Relaxed structures from a DFT study of these cases:
- the reaction Mn* + Cl* + NH3(g) → Mn(NH2)* + HCl(g) at a top Mn atom (originally bonded to 5 Cl) on MnCl2(10-14)
- the reaction Mn(NH2)* + Cl* → Mn vacancy + MnCl(NH2)(g) at a top Mn atom (originally bonded to 5 Cl) on MnCl2(10-14)
- the reaction Mn* + 2 Cl* → Mn vacancy + MnCl2(g) at a top Mn atom (originally bonded to 5 Cl) on MnCl2(10-14)
- the reaction Mn* + 2 Cl* + NH3(g) → Mn vacancy + MnCl(NH2)(g) + HCl(g) at a top Mn atom (originally bonded to 5 Cl) on MnCl2(10-14)
- the etch reaction MnCl2(s) + NH3(g) → MnCl(NH2)(g) + HCl(g) of bulk MnCl2 (R-3m)
- a top Mn atom (originally bonded to 5 Cl) carrying 1 NH2 (the surface has 1 Cl fewer) on MnCl2(10-14)

They can include metastable forms and reference structures, such as a clean host or a free molecule. Learned potentials proposed many of the starting structures, and made any amorphous part.

A slab (47 Cl, 2 H, 24 Mn and 1 N atoms, net moment 120 μB), relaxed in r2SCAN+rVV10 with the first 18 atoms held:
74
Lattice="13.1473 0 0 5.2802 12.0403 0 0 0 27.5" pbc="T T F"
Cl 13.055 0.14 6
Cl 2.979 2.147 6
Cl 6.051 4.154 6
Cl 9.121 6.161 6
Cl 12.193 8.168 6
Cl 15.264 10.174 6
Cl 8.175 0.903 6.336
Cl 11.246 2.909 6.336
Cl 14.317 4.916 6.336
Cl 4.241 6.923 6.336
Cl 7.312 8.93 6.336
Cl 10.383 10.937 6.336
Mn 10.707 0.38 6.488
Mn 13.779 2.386 6.488
Mn 3.703 4.393 6.488
Mn 6.774 6.4 6.488
Mn 9.845 8.407 6.488
Mn 12.916 10.414 6.488
Mn 8.019 1.138 8.827
Mn 11.093 3.142 8.829
Mn 14.164 5.155 8.835
Mn 4.09 7.157 8.834
Mn 7.161 9.164 8.833
Mn 10.226 11.172 8.837
Cl 10.522 0.663 8.924
Cl 5.547 1.578 8.896
Cl 13.592 2.668 8.924
Cl 8.614 3.585 8.878
Cl 3.518 4.671 8.924
Cl 11.683 5.583 8.895
Cl 6.597 6.675 8.923
Cl 14.761 7.591 8.891
Cl 9.665 8.684 8.922
Cl 4.691 9.593 8.894
Cl 12.731 10.698 8.928
Cl 7.755 11.609 8.893
Cl 13.05 0.12 11.341
Cl 15.286 10.165 11.341
Cl 7.967 1.235 11.404
Cl 2.979 2.148 11.364
Cl 11.019 3.233 11.405
Mn 8.538 3.699 11.43
Cl 6.045 4.154 11.378
Cl 14.102 5.243 11.405
Cl 9.124 6.166 11.377
Cl 4.028 7.228 11.4
Cl 12.197 8.172 11.368
Cl 7.119 9.249 11.398
Cl 10.171 11.267 11.404
Mn 5.474 1.662 11.465
Mn 11.634 5.692 11.459
Mn 14.706 7.692 11.477
Mn 4.642 9.667 11.477
Mn 7.681 11.7 11.471
H 10.238 1.1 13.486
Mn 12.75 0.408 13.773
Mn 2.749 2.41 13.807
Mn 5.866 4.393 13.822
Mn 8.98 6.428 13.821
Mn 12.049 8.483 13.806
Mn 15.137 10.564 13.776
Cl 8.436 3.858 13.937
Cl 7.51 11.949 13.943
Cl 5.326 1.888 13.957
Cl 11.487 5.91 13.954
Cl 14.548 7.962 13.951
Cl 4.516 9.858 13.95
N 10.681 0.42 14.104
Cl 13.547 2.651 14.298
Cl 3.516 4.646 14.31
Cl 9.697 8.681 14.309
Cl 12.763 10.735 14.295
Cl 6.636 6.613 14.353
H 10.455 0.77 15.034

A slab (47 Cl, 2 H, 24 Mn and 1 N atoms, net moment 120 μB), relaxed in r2SCAN+rVV10 with the first 18 atoms held:
74
Lattice="13.1473 0 0 5.2802 12.0403 0 0 0 27.5" pbc="T T F"
Cl 13.055 0.14 6
Cl 2.979 2.147 6
Cl 6.051 4.154 6
Cl 9.121 6.161 6
Cl 12.193 8.168 6
Cl 15.264 10.174 6
Cl 8.175 0.903 6.336
Cl 11.246 2.909 6.336
Cl 14.317 4.916 6.336
Cl 4.241 6.923 6.336
Cl 7.312 8.93 6.336
Cl 10.383 10.937 6.336
Mn 10.707 0.38 6.488
Mn 13.779 2.386 6.488
Mn 3.703 4.393 6.488
Mn 6.774 6.4 6.488
Mn 9.845 8.407 6.488
Mn 12.916 10.414 6.488
Mn 8.015 1.137 8.836
Mn 11.106 3.131 8.837
Mn 14.177 5.138 8.829
Mn 4.092 7.159 8.814
Mn 7.164 9.178 8.831
Cl 4.677 9.599 8.85
Cl 10.516 0.66 8.929
Cl 5.544 1.588 8.912
Cl 13.603 2.659 8.928
Cl 8.628 3.582 8.9
Cl 3.523 4.661 8.923
Cl 11.702 5.579 8.9
Cl 6.596 6.67 8.913
Cl 14.747 7.582 8.879
Cl 9.675 8.687 8.925
Cl 12.725 10.705 8.929
Mn 10.21 11.177 8.853
Cl 7.766 11.599 8.976
Cl 4.02 7.231 11.345
Cl 13.025 0.098 11.372
Cl 7.948 1.251 11.43
Cl 2.965 2.135 11.383
Cl 11.053 3.237 11.415
Cl 6.075 4.182 11.387
Cl 14.127 5.232 11.421
Cl 9.152 6.166 11.387
Mn 14.713 7.703 11.438
Cl 12.207 8.164 11.358
Cl 7.084 9.157 11.366
Mn 4.624 9.693 11.407
Cl 15.259 10.175 11.371
Cl 10.203 11.293 11.447
Mn 5.475 1.685 11.47
Mn 8.583 3.677 11.451
Mn 11.648 5.678 11.454
Mn 7.683 11.625 11.655
Mn 2.886 3.024 13.615
N 7.274 11.528 13.713
Mn 6.015 4.571 13.807
Mn 9.079 6.468 13.822
Mn 12.103 8.519 13.787
Mn 15.215 10.447 13.823
Mn 13.177 0.169 13.871
Cl 14.536 7.897 13.946
Cl 4.464 9.657 13.902
Cl 5.182 2.079 13.999
Cl 8.441 3.904 13.961
Cl 11.524 5.922 13.964
H 7.382 10.551 13.981
Cl 3.694 5.125 14.238
Cl 9.769 8.75 14.305
Cl 12.866 10.753 14.301
H 7.936 12.022 14.308
Cl 10.845 0.556 14.417
Cl 6.786 6.77 14.415
Cl 13.973 2.474 14.516

A slab (47 Cl, 2 H, 24 Mn and 1 N atoms, net moment 120 μB), relaxed in r2SCAN+rVV10 with the first 18 atoms held:
74
Lattice="13.1473 0 0 5.2802 12.0403 0 0 0 27.5" pbc="T T F"
Cl 13.055 0.14 6
Cl 2.979 2.147 6
Cl 6.051 4.154 6
Cl 9.121 6.161 6
Cl 12.193 8.168 6
Cl 15.264 10.174 6
Cl 8.175 0.903 6.336
Cl 11.246 2.909 6.336
Cl 14.317 4.916 6.336
Cl 4.241 6.923 6.336
Cl 7.312 8.93 6.336
Cl 10.383 10.937 6.336
Mn 10.707 0.38 6.488
Mn 13.779 2.386 6.488
Mn 3.703 4.393 6.488
Mn 6.774 6.4 6.488
Mn 9.845 8.407 6.488
Mn 12.916 10.414 6.488
Mn 8.013 1.144 8.83
Mn 11.079 3.172 8.819
Mn 14.173 5.154 8.839
Mn 4.08 7.189 8.847
Mn 7.139 9.158 8.84
Cl 4.69 9.624 8.835
Mn 10.252 11.156 8.823
Cl 10.524 0.666 8.925
Cl 5.534 1.561 8.886
Cl 13.582 2.643 8.932
Cl 8.604 3.585 8.875
Cl 3.52 4.676 8.926
Cl 11.694 5.591 8.886
Cl 6.589 6.682 8.925
Cl 14.749 7.593 8.883
Cl 9.659 8.691 8.925
Cl 12.747 10.691 8.915
Cl 7.763 11.598 9.007
H 0.224 0.386 10.867
H 11.837 0.317 11.241
Cl 2.965 2.013 11.348
Cl 7.972 1.243 11.385
Mn 5.504 1.686 11.45
Cl 11.031 3.226 11.38
Cl 6.034 4.153 11.352
Cl 14.116 5.229 11.39
Cl 9.127 6.15 11.363
Cl 4.04 7.342 11.377
Cl 12.189 8.135 11.378
Cl 7.084 9.256 11.415
Mn 4.594 9.889 11.442
Cl 15.162 10.169 11.384
Cl 10.35 11.219 11.416
Mn 8.551 3.685 11.452
Mn 11.642 5.671 11.468
Mn 14.719 7.688 11.472
N 18.02 11.979 11.533
Mn 7.957 11.525 11.568
Mn 12.817 0.414 13.567
Mn 2.777 2.4 13.782
Mn 5.861 4.434 13.798
Mn 8.941 6.42 13.809
Mn 12.035 8.406 13.827
Mn 15.09 10.442 13.839
Cl 5.318 1.885 13.931
Cl 8.383 3.89 13.939
Cl 7.523 11.884 13.915
Cl 11.459 5.872 13.958
Cl 14.53 7.862 13.956
Cl 4.399 9.909 13.995
Cl 10.472 0.69 14.179
Cl 13.591 2.633 14.209
Cl 3.509 4.652 14.247
Cl 6.594 6.669 14.297
Cl 9.675 8.665 14.281
Cl 12.743 10.64 14.377

A slab (47 Cl, 2 H, 24 Mn and 1 N atoms, net moment 120 μB), relaxed in r2SCAN+rVV10 with the first 18 atoms held:
74
Lattice="13.1473 0 0 5.2802 12.0403 0 0 0 27.5" pbc="T T F"
Cl 13.055 0.14 6
Cl 2.979 2.147 6
Cl 6.051 4.154 6
Cl 9.121 6.161 6
Cl 12.193 8.168 6
Cl 15.264 10.174 6
Cl 8.175 0.903 6.336
Cl 11.246 2.909 6.336
Cl 14.317 4.916 6.336
Cl 4.241 6.923 6.336
Cl 7.312 8.93 6.336
Cl 10.383 10.937 6.336
Mn 10.707 0.38 6.488
Mn 13.779 2.386 6.488
Mn 3.703 4.393 6.488
Mn 6.774 6.4 6.488
Mn 9.845 8.407 6.488
Mn 12.916 10.414 6.488
Mn 8.019 1.139 8.836
Mn 11.093 3.14 8.831
Mn 14.165 5.151 8.829
Mn 4.09 7.161 8.836
Mn 7.159 9.161 8.836
Mn 10.233 11.169 8.835
Cl 10.525 0.66 8.926
Cl 5.549 1.572 8.895
Cl 13.595 2.669 8.924
Cl 8.621 3.583 8.902
Cl 3.518 4.675 8.927
Cl 11.685 5.589 8.882
Cl 6.591 6.674 8.924
Cl 14.756 7.591 8.9
Cl 9.666 8.68 8.925
Cl 4.682 9.599 8.895
Cl 12.739 10.694 8.925
Cl 7.762 11.596 8.894
Cl 13.078 0.135 11.344
Cl 2.978 2.122 11.343
Cl 7.963 1.229 11.406
Cl 11.043 3.242 11.406
Cl 6.052 4.151 11.37
Cl 14.091 5.237 11.406
Mn 11.608 5.705 11.429
Cl 9.113 6.158 11.381
Cl 4.028 7.25 11.407
Cl 12.2 8.173 11.38
Cl 7.101 9.232 11.4
Cl 15.266 10.172 11.369
Cl 10.191 11.254 11.4
Mn 5.477 1.663 11.473
Mn 8.549 3.666 11.467
Mn 14.709 7.689 11.466
Mn 4.631 9.7 11.473
Mn 7.711 11.671 11.476
H 13.303 3.11 13.542
Mn 12.933 0.521 13.776
Mn 2.676 2.408 13.776
Mn 5.818 4.413 13.806
Mn 8.933 6.403 13.822
Mn 12.046 8.432 13.823
Mn 15.117 10.49 13.806
Cl 11.506 5.865 13.937
Cl 7.592 11.855 13.949
Cl 5.299 1.916 13.951
Cl 8.404 3.896 13.958
Cl 14.556 7.915 13.956
Cl 4.466 9.965 13.952
N 13.759 2.413 14.132
Cl 10.554 0.703 14.283
Cl 3.466 4.659 14.282
Cl 6.582 6.646 14.312
Cl 12.767 10.684 14.313
Cl 9.704 8.621 14.355
H 13.549 2.735 15.076

A molecule (1 Cl, 2 H, 1 Mn and 1 N atoms, net moment 5 μB), relaxed in r2SCAN+rVV10:
5
pbc="F F F"
Mn -0.093 0.827 0.389
Cl -0.313 2.791 1.317
N 0.1 -0.85 -0.404
H 0.61 -1.63 -0.018
H -0.305 -1.138 -1.283
